According to PBEsol+DMFT, Cr3Ge (Pm-3m) has a largest screened d-shell local moment in the paramagnetic phase of 0.584 μ_B, a maximum instantaneous local moment of a d shell of 2.038 μ_B and a m*/m_band of 1.593.
At the rVV10 level, Hf₂S₂Se₄Sn (P3m1) (remark: without LO-TO splitting) shows a maximum zone-center phonon frequency (no LO-TO splitting) of 307 1/cm.
At the PET-OMAD-S (machine-learned potential) level, NaInSi (P4/nmm) shows an arithmetic mean of the Voigt and Reuss shear moduli of 13.57 GPa, a Hill Young's modulus E_H of 35.71 GPa, an elastic stiffness constant C11 of 52.86 GPa, an elastic stiffness constant C12 of 31.79 GPa, an elastic stiffness constant C13 of 18.20 GPa and an elastic stiffness constant C33 of 50.49 GPa.
According to HSE06, CN₂Na₂ (C2/m) has a lattice constant a of 5.017 Å, a lattice parameter b of 4.988 Å, a unit-cell parameter c of 5.626 Å, a mass density of 2.175 g cm⁻³, an average nearest-neighbor distance of 1.701 Å and a β (conventional cell) of 111.1 degrees.
According to r2SCAN+rVV10, SrPb2O2Br2 (C2/m) has a V/N of 25 Å³/atom.
At the r²SCAN level, Ta5Si (Cmmm) shows a lattice constant a of 4.442 Å, a lattice parameter b of 13.34 Å, a unit-cell parameter c of 3.483 Å, a mass density of 15.00 g cm⁻³ and an average nearest-neighbor distance of 2.770 Å. Experimentally, Ta5Si (hexagonal) has a density of 12.86 g/cm³ (theoretical density).
According to GGA-PBEsol, BaCu₂S₂ (I4₁/amd) (biaxially strained by -2% in the (001) plane) has a strain-induced change in total energy of 4.478 meV/atom and an average in-plane stress (tensile positive) of -1.569 GPa.
According to HSE06+D3, As₂Bi₄Se₃ (P-3m1) (uniaxial [1-100] strain of -3%) has a lattice constant a of 4.071 Å, a unit-cell parameter c of 16.97 Å, a mass density of 8.183 g cm⁻³, an average nearest-neighbor distance of 2.841 Å, a smallest first-neighbour distance of selenium of 2.797 Å and a maximum distance from Se to its first-shell neighbors of 3.071 Å.
According to GGA-PBEsol, CoPSe (P2₁3) has a V/N of 14 Å³/atom.
At the LDA level, zinc-blende MgSe shows a theoretical minimum direct band gap of 2.558 eV. Measurements on MgSe (F-43m) find a band gap of 4.05 eV (zinc blende, 300 K).
According to GAM, CuO₂Sc (P-42₁m) (remark: without LO-TO splitting) has a maximum zone-center phonon frequency (no LO-TO splitting) of 497 1/cm.
According to HSE06, In₃NaP₂Se₂ (P-4m2) has a theoretical minimum direct band gap of 1.605 eV.
According to GGA-PBEsol, Cu₃Mo₃Rh₂ (Amm2) has an elastic Debye temperature θ_D of 303.8 K.
At the r²SCAN level, Cl₂INa (P6₃/mmc) shows a theoretical minimum direct band gap of 1.581 eV.
At the CHGNet 0.3.0 (machine-learned potential) level, Nb₃Ta₂Ti (P4/mmm) (uniaxial [110] strain of +1.5%) shows a strain-induced change in total energy of 0.579 meV/atom and a uniaxial stress σ (positive in tension) of 0.677 GPa.
At the GGA-PBEsol level, F₆Li₂Sn (P-31m) (remark: without LO-TO splitting) shows a maximum zone-center phonon frequency (no LO-TO splitting) of 550 1/cm.